Compound & Space group & Functional & Result \\
\hline
MnNiPt6 & P4/mmm & DFT (r2SCAN) & magnitude of C_Q(Ni) 31.3 MHz; highest zero-field quadrupole resonance frequency of the Ni nuclei 15.6 MHz \\
Cs3Np2O7 & P21/m & DFT (r2SCAN) & ΔH_f -2.8 eV/atom \\
IrPSeS3 & C2/m & r2SCAN+rVV10 & zz component of the Ir electric-field-gradient tensor in its principal axis system 5.32 ×10²¹ V/m²; EFG asymmetry (Ir) 0.32; magnitude of C_Q(Ir) 105 MHz; highest zero-field quadrupole resonance frequency of the Ir nuclei 53.4 MHz \\
neptunyl(VI) fluoride & R-3m & r2SCAN+rVV10 & Np atomic magnetic moment μ(Np) 0.79 μB; O atomic magnetic moment μ(O) -0.06 μB \\